First-principles data

| formula | space group | system | method | energy to give off N2 [eV per molecule] | mass that the first step gives off as N2 [%] |
|---|---|---|---|---|---|
| orthorhombic Ba2Ge2BN | No. 44 | species: N2 | r²SCAN+rVV10 | 4.77 | 3.1 |